First-principles data

Formula; System; Functional; Aluminum-27 nuclear quadrupole coupling eQV_zz/h [MHz]; Voronoi atomic spin population ρ [electrons]
sapphire (alumina); complex of an Y-on-Al substitution and a Zr-on-Al substitution, charge -1, spin 1, about C1 symmetry, nucleus: Al with 6 O at 1.73 to 2.05 Å, 3.64 Å from the atom with the most spin; r2SCAN on HSE06 geometries; -10.7; 0.004